Q: What does an independent-particle absorption spectrum (r2SCAN, shifted to HSE06's gap) give for orthorhombic CaHfO3 (Pnma) (gap: HSE06, wavelength: 257, thickness: 500)?
A: The calculated energy of the absorption threshold above the fundamental gap is 0.13 eV, the index of refraction n for 257 nm light is 2.17 and the Δn at 257 nm is 0.025.

Q: What does an independent-particle absorption spectrum (r2SCAN, shifted to HSE06's gap) give for O8TiWY2 (C2, #5) (gap: HSE06, wavelength: 589, thickness: 500)?
A: The calculated energy of the absorption threshold above the fundamental gap is 0.36 eV, the index of refraction n for 589 nm light is 2.17 and the Δn at 589 nm is 0.126.

Task: estimate the an independent-particle absorption spectrum (r2SCAN, shifted to HSE06's gap) result for Tl3PaF8 (Pm-3m) (gap: HSE06, wavelength: 589, thickness: 500).
Answer: calculated energy of the absorption threshold above the fundamental gap 0.07 eV, index of refraction n for 589 nm light 1.81 and Δn at 589 nm 0.000

Task: estimate the an independent-particle absorption spectrum (r2SCAN+U, shifted to HSE06's gap) result for O5Ti2Y (Pmn21, #31) (gap: HSE06, wavelength: 589, thickness: 500).
Answer: calculated energy of the absorption threshold above the fundamental gap 0.37 eV, index of refraction n for 589 nm light 2.49 and Δn at 589 nm 0.702

Task: estimate the an independent-particle absorption spectrum (r2SCAN+U, shifted to HSE06's gap) result for Li3Zn3Ti6O16 (P21) (gap: HSE06, wavelength: 589, thickness: 500).
Answer: calculated energy of the absorption threshold above the fundamental gap 0.20 eV, index of refraction n for 589 nm light 2.00 and Δn at 589 nm 0.324

Q: What does an independent-particle absorption spectrum (r2SCAN, shifted to HSE06's gap) give for xenotime O4PY (I41/amd, #141) (gap: HSE06, wavelength: 589, thickness: 500)?
A: The calculated energy of the absorption threshold above the fundamental gap is 0.21 eV, the index of refraction n for 589 nm light is 1.74 and the Δn at 589 nm is 0.076.
Experiment gives it a refractive index of 1.72 and a size of the birefringence of 0.095 (xenotime, at 589 nm).